tetragonal In2SbTe (P4/mmm), (111) face by r²SCAN+rVV10 => electron work function 4.51 eV
tetragonal Zn2CuPt (I4/mmm), (213) face by r²SCAN+rVV10 => electron work function 4.64 eV
orthorhombic HfScB3 (Cmcm), (010) face by r2SCAN => electron work function 3.48 eV
hexagonal Pd5La (P6/mmm), (11-22) face by r2SCAN => electron work function 4.15 eV
rhombohedral Al4Zn (R-3m), (0001) face, differently terminated by r2SCAN => electron work function 4.01 eV
tetragonal Re2Ti (I4/mmm), (001) face by r2SCAN => electron work function 3.29 eV
orthorhombic Zr3As2 (Pnma), (100) face by r2SCAN => electron work function 3.81 eV
Th2GeC (R-3m), (11-23) surface by r²SCAN+rVV10 => electron work function 2.59 eV
orthorhombic Co5Ge (Cmme), (001) face by r2SCAN => electron work function 4.52 eV
orthorhombic Sn6NiDy2 (Cmmm), (151) face, spin-unpolarized by r2SCAN => electron work function 4.17 eV
SrRu2Ge2 (I4/mmm), (001) surface by r2SCAN => electron work function 1.90 eV
cubic CuLaO3, (110) face by r²SCAN+U+rVV10 => electron work function 6.22 eV